{"compound": "triclinic NiMn3Am4O12", "space_group": "P-1", "method": "r2SCAN+U", "zz component of the Ni electric-field-gradient tensor in its principal axis system [×10²¹ V/m²]": 2.29, "asymmetry parameter of the electric field gradient at Ni": 0.71, "magnitude of C_Q(Ni) [MHz]": 8.98, "maximum nickel nuclear quadrupole resonance (NQR) frequency [MHz]": 4.85}
{"compound": "trigonal CoNiAs2", "space_group": "P-3m1", "method": "r²SCAN", "zz component of the Co electric-field-gradient tensor in its principal axis system [×10²¹ V/m²]": 0.79, "asymmetry parameter of the electric field gradient at Co": 0.99, "magnitude of C_Q(Co) [MHz]": 8.00, "maximum cobalt nuclear quadrupole resonance (NQR) frequency [MHz]": 1.53, "zz component of the Ni electric-field-gradient tensor in its principal axis system [×10²¹ V/m²]": -2.00, "asymmetry parameter of the electric field gradient at Ni": 0.05}
{"compound": "hexagonal Sc2AuC", "space_group": "P63/mmc", "method": "r²SCAN", "zz component of the Sc electric-field-gradient tensor in its principal axis system [×10²¹ V/m²]": 2.04, "asymmetry parameter of the electric field gradient at Sc": 0.00, "magnitude of C_Q(Sc) [MHz]": 10.9, "maximum scandium nuclear quadrupole resonance (NQR) frequency [MHz]": 2.33, "zz component of the C electric-field-gradient tensor in its principal axis system [×10²¹ V/m²]": 0.65, "asymmetry parameter of the electric field gradient at C": 0.00}
{"compound": "rhombohedral LaAl3H12", "space_group": "R-3m", "method": "r²SCAN", "zz component of the La electric-field-gradient tensor in its principal axis system [×10²¹ V/m²]": 1.95, "asymmetry parameter of the electric field gradient at La": 0.00, "magnitude of C_Q(La) [MHz]": 9.72, "maximum lanthanum nuclear quadrupole resonance (NQR) frequency [MHz]": 2.08, "zz component of the Al electric-field-gradient tensor in its principal axis system [×10²¹ V/m²]": -5.76, "asymmetry parameter of the electric field gradient at Al": 0.21}
{"compound": "triclinic Eu2Co(SO4)2(TeO3)2", "space_group": "P-1", "method": "r2SCAN+U", "zz component of the S electric-field-gradient tensor in its principal axis system [×10²¹ V/m²]": 1.59, "asymmetry parameter of the electric field gradient at S": 0.48, "magnitude of C_Q(S) [MHz]": 2.67, "maximum sulfur nuclear quadrupole resonance (NQR) frequency [MHz]": 1.39}
{"compound": "rhombohedral ordered Hf0.75Zr0.25Nb2", "space_group": "R3m", "method": "r²SCAN", "zz component of the Zr electric-field-gradient tensor in its principal axis system [×10²¹ V/m²]": -0.57, "asymmetry parameter of the electric field gradient at Zr": 0.00, "magnitude of C_Q(Zr) [MHz]": 2.44, "maximum zirconium nuclear quadrupole resonance (NQR) frequency [MHz]": 0.732}
{"compound": "trigonal GdAg2CrO4", "space_group": "P-3m1", "method": "r2SCAN+U", "zz component of the Ag electric-field-gradient tensor in its principal axis system [×10²¹ V/m²]": -19.5, "asymmetry parameter of the electric field gradient at Ag": 0.00, "zz component of the Gd electric-field-gradient tensor in its principal axis system [×10²¹ V/m²]": 4.39, "asymmetry parameter of the electric field gradient at Gd": 0.00, "magnitude of C_Q(Gd) [MHz]": 135, "maximum gadolinium nuclear quadrupole resonance (NQR) frequency [MHz]": 67.4}
{"compound": "Nb2AuGa3", "space_group": "P63/mmc", "method": "r²SCAN", "zz component of the Nb electric-field-gradient tensor in its principal axis system [×10²¹ V/m²]": -5.24, "asymmetry parameter of the electric field gradient at Nb": 0.00, "magnitude of C_Q(Nb) [MHz]": 40.6, "maximum niobium nuclear quadrupole resonance (NQR) frequency [MHz]": 6.76, "zz component of the Ga electric-field-gradient tensor in its principal axis system [×10²¹ V/m²]": 2.97, "asymmetry parameter of the electric field gradient at Ga": 0.56}
{"compound": "orthorhombic RbTlSnS3", "space_group": "Cmcm", "method": "r2SCAN+rVV10", "zz component of the Sn electric-field-gradient tensor in its principal axis system [×10²¹ V/m²]": -14.7, "asymmetry parameter of the electric field gradient at Sn": 0.66}
{"compound": "Cs3RbRe2O8", "space_group": "C2/m", "method": "r²SCAN", "zz component of the Rb electric-field-gradient tensor in its principal axis system [×10²¹ V/m²]": -5.26, "asymmetry parameter of the electric field gradient at Rb": 0.43, "magnitude of C_Q(Rb) [MHz]": 17.0, "maximum rubidium nuclear quadrupole resonance (NQR) frequency [MHz]": 8.74, "zz component of the Re electric-field-gradient tensor in its principal axis system [×10²¹ V/m²]": -7.92, "asymmetry parameter of the electric field gradient at Re": 0.77}
{"compound": "YScAs", "space_group": "I4/mmm", "method": "r²SCAN", "zz component of the Y electric-field-gradient tensor in its principal axis system [×10²¹ V/m²]": -3.69, "asymmetry parameter of the electric field gradient at Y": 0.00, "zz component of the Sc electric-field-gradient tensor in its principal axis system [×10²¹ V/m²]": -2.33, "asymmetry parameter of the electric field gradient at Sc": 0.57, "magnitude of C_Q(Sc) [MHz]": 12.4, "maximum scandium nuclear quadrupole resonance (NQR) frequency [MHz]": 2.56}
{"compound": "NiRhPtAl", "space_group": "I-4m2", "method": "r²SCAN", "zz component of the Ni electric-field-gradient tensor in its principal axis system [×10²¹ V/m²]": 5.80, "asymmetry parameter of the electric field gradient at Ni": 0.00, "magnitude of C_Q(Ni) [MHz]": 22.7, "maximum nickel nuclear quadrupole resonance (NQR) frequency [MHz]": 11.4, "zz component of the Rh electric-field-gradient tensor in its principal axis system [×10²¹ V/m²]": 4.23, "asymmetry parameter of the electric field gradient at Rh": 0.00}
{"compound": "trigonal Pb2TeO6", "space_group": "P-31c", "method": "r²SCAN", "zz component of the Te electric-field-gradient tensor in its principal axis system [×10²¹ V/m²]": 2.92, "asymmetry parameter of the electric field gradient at Te": 0.00, "zz component of the O electric-field-gradient tensor in its principal axis system [×10²¹ V/m²]": -10.7, "asymmetry parameter of the electric field gradient at O": 0.89, "magnitude of C_Q(O) [MHz]": 6.65, "maximum oxygen nuclear quadrupole resonance (NQR) frequency [MHz]": 1.79}
{"compound": "rhombohedral Cu3Ni3Se8", "space_group": "R-3m", "method": "r²SCAN", "zz component of the Ni electric-field-gradient tensor in its principal axis system [×10²¹ V/m²]": -1.89, "asymmetry parameter of the electric field gradient at Ni": 0.33, "magnitude of C_Q(Ni) [MHz]": 7.40, "maximum nickel nuclear quadrupole resonance (NQR) frequency [MHz]": 3.76}
{"compound": "Mn2Pd4Pt3", "space_group": "C2/m", "method": "r²SCAN", "zz component of the Mn electric-field-gradient tensor in its principal axis system [×10²¹ V/m²]": -1.05, "asymmetry parameter of the electric field gradient at Mn": 0.94, "magnitude of C_Q(Mn) [MHz]": 8.38, "maximum manganese nuclear quadrupole resonance (NQR) frequency [MHz]": 2.24}
{"compound": "La12Ni6Sb", "space_group": "Im-3", "method": "r²SCAN", "zz component of the La electric-field-gradient tensor in its principal axis system [×10²¹ V/m²]": -5.71, "asymmetry parameter of the electric field gradient at La": 0.32, "magnitude of C_Q(La) [MHz]": 28.5, "maximum lanthanum nuclear quadrupole resonance (NQR) frequency [MHz]": 6.04, "zz component of the Ni electric-field-gradient tensor in its principal axis system [×10²¹ V/m²]": 7.09, "asymmetry parameter of the electric field gradient at Ni": 0.47}
{"compound": "Ti6Sn2C", "space_group": "P-3m1", "method": "r²SCAN", "zz component of the C electric-field-gradient tensor in its principal axis system [×10²¹ V/m²]": -0.18, "asymmetry parameter of the electric field gradient at C": 0.00}
{"compound": "tetragonal La2Pd4ZnAl3", "space_group": "P-4m2", "method": "r²SCAN", "zz component of the La electric-field-gradient tensor in its principal axis system [×10²¹ V/m²]": -3.69, "asymmetry parameter of the electric field gradient at La": 0.08, "magnitude of C_Q(La) [MHz]": 18.4, "maximum lanthanum nuclear quadrupole resonance (NQR) frequency [MHz]": 3.93, "zz component of the Zn electric-field-gradient tensor in its principal axis system [×10²¹ V/m²]": 4.08, "asymmetry parameter of the electric field gradient at Zn": 0.00}
{"compound": "orthorhombic MgNi5As2", "space_group": "Immm", "method": "r²SCAN", "zz component of the Mg electric-field-gradient tensor in its principal axis system [×10²¹ V/m²]": 1.05, "asymmetry parameter of the electric field gradient at Mg": 0.73, "magnitude of C_Q(Mg) [MHz]": 5.06, "maximum magnesium nuclear quadrupole resonance (NQR) frequency [MHz]": 1.40, "zz component of the As electric-field-gradient tensor in its principal axis system [×10²¹ V/m²]": 6.59, "asymmetry parameter of the electric field gradient at As": 0.95}
{"compound": "YS2Cl2", "space_group": "P-1", "method": "r2SCAN+rVV10", "zz component of the Y electric-field-gradient tensor in its principal axis system [×10²¹ V/m²]": 3.01, "asymmetry parameter of the electric field gradient at Y": 0.84}
{"compound": "cubic Sr3Pt4Ga4", "space_group": "I-43m", "method": "r²SCAN", "zz component of the Sr electric-field-gradient tensor in its principal axis system [×10²¹ V/m²]": -15.1, "asymmetry parameter of the electric field gradient at Sr": 0.00, "magnitude of C_Q(Sr) [MHz]": 111, "maximum strontium nuclear quadrupole resonance (NQR) frequency [MHz]": 18.5, "zz component of the Ga electric-field-gradient tensor in its principal axis system [×10²¹ V/m²]": -10.7, "asymmetry parameter of the electric field gradient at Ga": 0.00}
{"compound": "orthorhombic Tm3Cu4Sn4", "space_group": "Immm", "method": "r²SCAN", "zz component of the Cu electric-field-gradient tensor in its principal axis system [×10²¹ V/m²]": -1.84, "asymmetry parameter of the electric field gradient at Cu": 0.71, "magnitude of C_Q(Cu) [MHz]": 9.76, "maximum copper nuclear quadrupole resonance (NQR) frequency [MHz]": 5.27}
{"compound": "orthorhombic Sr2CuGeSi2", "space_group": "Fmmm", "method": "r²SCAN", "zz component of the Cu electric-field-gradient tensor in its principal axis system [×10²¹ V/m²]": 5.51, "asymmetry parameter of the electric field gradient at Cu": 0.27, "magnitude of C_Q(Cu) [MHz]": 29.3, "maximum copper nuclear quadrupole resonance (NQR) frequency [MHz]": 14.8, "zz component of the Ge electric-field-gradient tensor in its principal axis system [×10²¹ V/m²]": 6.12, "asymmetry parameter of the electric field gradient at Ge": 0.17}
{"compound": "monoclinic C12H10MgO5S", "space_group": "C2/c", "method": "r2SCAN+rVV10", "zz component of the Mg electric-field-gradient tensor in its principal axis system [×10²¹ V/m²]": 0.70, "asymmetry parameter of the electric field gradient at Mg": 0.48, "magnitude of C_Q(Mg) [MHz]": 3.35, "maximum magnesium nuclear quadrupole resonance (NQR) frequency [MHz]": 0.965, "zz component of the S electric-field-gradient tensor in its principal axis system [×10²¹ V/m²]": -2.71, "asymmetry parameter of the electric field gradient at S": 0.70}